Simulation summary

[r2SCAN-D4//PBE0-D3(BJ)] the gas-phase reaction ZrCp(OiPr)3 → ZrCp(OiPr)2 + OiPr (remark: not checked against measurements): bond dissociation enthalpy, ΔH_298 = 431.6 kJ mol⁻¹
[CCSD(T)//PBE0-D3(BJ)] gas-phase reaction Zr(OMe)3(OiPr) → Zr(OMe)3 + OiPr (remark: not checked against measurements): bond dissociation enthalpy, ΔH_298 = 482.9 kJ mol⁻¹
[ωB97M-V//PBE0-D3(BJ)] gas-phase reaction Y(hfac)3 → Y(hfac)2 + hfac, hfac: hexafluoroacetylacetonato (remark: not checked against measurements): bond dissociation enthalpy, ΔH_298 = 491.9 kJ mol⁻¹, free energy change ΔG for the reaction at 298 K, 1 bar = 428 kJ mol⁻¹, free energy change ΔG for the reaction at 500 K, 1 bar = 381 kJ mol⁻¹, free energy change ΔG for the reaction at 700 K, 1 bar = 334 kJ mol⁻¹
[r2SCAN-D4//PBE0-D3(BJ)] gas-phase reaction FeCpMe(CO)2 → FeCpMe(CO) + CO (remark: this method missed its lab check): bond dissociation enthalpy, ΔH_298 = 182.3 kJ mol⁻¹
[PBE0-D3(BJ)] gas-phase reaction MoCpH(CO)3 → MoCp(CO)3 + H (remark: not checked against measurements): bond dissociation enthalpy, ΔH_298 = 274.9 kJ mol⁻¹, entropy of reaction, ΔS_rxn (T = 298 K, P = 1 bar) = 112 J/(mol K)
[CCSD(T)//PBE0-D3(BJ)] the gas-phase reaction SnHI3 → SnI3 + H: bond dissociation enthalpy, ΔH_298 = 268.3 kJ mol⁻¹
[ωB97M(2)//PBE0-D3(BJ)] gas-phase reaction GaH2(NHMe) → GaH2 + NHMe (remark: not checked against measurements): bond dissociation enthalpy, ΔH_298 = 370.9 kJ mol⁻¹
[CCSD(T)//PBE0-D3(BJ)] gas-phase reaction GeCl3(dmae) → GeCl3 + dmae, dmae: 2-dimethylaminoethoxo (remark: not checked against measurements): bond dissociation enthalpy, ΔH_298 = 390.9 kJ mol⁻¹
[r2SCAN-D4//PBE0-D3(BJ)] the gas-phase reaction Ge(CF3)Cl3 → Ge(CF3)Cl2 + Cl: bond dissociation enthalpy, ΔH_298 = 371.3 kJ mol⁻¹
[ωB97M-V//PBE0-D3(BJ)] the gas-phase reaction Rh(CO)3 → Rh(CO)2 + CO (remark: not checked against measurements): bond dissociation enthalpy, ΔH_298 = 123.0 kJ mol⁻¹, free energy change ΔG for the reaction at 298 K, 1 bar = 80 kJ mol⁻¹, free energy change ΔG for the reaction at 500 K, 1 bar = 49 kJ mol⁻¹, free energy change ΔG for the reaction at 700 K, 1 bar = 19 kJ mol⁻¹
[ωB97M-V//PBE0-D3(BJ)] gas-phase reaction Rh(OAc)3 → Rh(OAc)2 + OAc (remark: not checked against measurements): bond dissociation enthalpy, ΔH_298 = 297.1 kJ mol⁻¹, free energy change ΔG for the reaction at 298 K, 1 bar = 237 kJ mol⁻¹, free energy change ΔG for the reaction at 500 K, 1 bar = 196 kJ mol⁻¹, free energy change ΔG for the reaction at 700 K, 1 bar = 155 kJ mol⁻¹
[ωB97M(2)//PBE0-D3(BJ)] gas-phase reaction Ru(chd)(CO)3 → Ru(chd)(CO)2 + CO, chd: 1,3-cyclohexadiene (remark: this method missed its lab check): bond dissociation enthalpy, ΔH_298 = 172.9 kJ mol⁻¹
[ωB97M(2)//PBE0-D3(BJ)] gas-phase reaction Si(tBu)(OMe)3 → Si(OMe)3 + tBu: bond dissociation enthalpy, ΔH_298 = 371.0 kJ mol⁻¹
[CCSD(T)//PBE0-D3(BJ)] gas-phase reaction GaCl3(thf) → GaCl3 + THF, thf: tetrahydrofuran: bond dissociation enthalpy, ΔH_298 = 120.2 kJ mol⁻¹
[ωB97M(2)//PBE0-D3(BJ)] gas-phase reaction ZnMe2(CO) → ZnMe2 + CO (remark: not checked against measurements; a ligand is only loosely held): bond dissociation enthalpy, ΔH_298 = 2.8 kJ mol⁻¹
[ωB97M(2)//PBE0-D3(BJ)] the gas-phase reaction YCp2(SiH3) → YCp2 + SiH3 (remark: not checked against measurements): bond dissociation enthalpy, ΔH_298 = 269.8 kJ mol⁻¹
[CCSD(T)//PBE0-D3(BJ)] the gas-phase reaction LuF3 → LuF2 + F (remark: not checked against measurements): bond dissociation enthalpy, ΔH_298 = 621.1 kJ mol⁻¹
[PBE0-D3(BJ)] gas-phase reaction AsH2(OMe) → AsH2 + OMe (remark: not checked against measurements): bond dissociation enthalpy, ΔH_298 = 261.3 kJ mol⁻¹, entropy of reaction, ΔS_rxn (T = 298 K, P = 1 bar) = 163 J/(mol K)
[PBE0-D3(BJ)] the gas-phase reaction IrCp(vtms)(CO) → IrCp(CO) + SiMe3(vinyl), vtms: vinyltrimethylsilane (remark: not checked against measurements; a ground state's spin is unsure): bond dissociation enthalpy, ΔH_298 = 262.2 kJ mol⁻¹, entropy of reaction, ΔS_rxn (T = 298 K, P = 1 bar) = 216 J/(mol K)
[CCSD(T)//PBE0-D3(BJ)] gas-phase reaction SiCl2(OH)2 → SiCl(OH)2 + Cl: bond dissociation enthalpy, ΔH_298 = 476.8 kJ mol⁻¹
[ωB97M(2)//PBE0-D3(BJ)] gas-phase reaction AsCl2(NCO) → AsCl2 + NCO (remark: not checked against measurements): bond dissociation enthalpy, ΔH_298 = 322.7 kJ mol⁻¹
[ωB97M-V//PBE0-D3(BJ)] gas-phase reaction Y(NCO)3 → Y(NCO)2 + NCO (remark: not checked against measurements): bond dissociation enthalpy, ΔH_298 = 515.0 kJ mol⁻¹, free energy change ΔG for the reaction at 298 K, 1 bar = 465 kJ mol⁻¹, free energy change ΔG for the reaction at 500 K, 1 bar = 430 kJ mol⁻¹, free energy change ΔG for the reaction at 700 K, 1 bar = 394 kJ mol⁻¹
[CCSD(T)//PBE0-D3(BJ)] gas-phase reaction BCl2(SMe) → BCl2 + SMe (remark: not checked against measurements): bond dissociation enthalpy, ΔH_298 = 427.7 kJ mol⁻¹
[ωB97M(2)//PBE0-D3(BJ)] the gas-phase reaction ZnCpCl → ZnCl + Cp (remark: not checked against measurements): bond dissociation enthalpy, ΔH_298 = 298.3 kJ mol⁻¹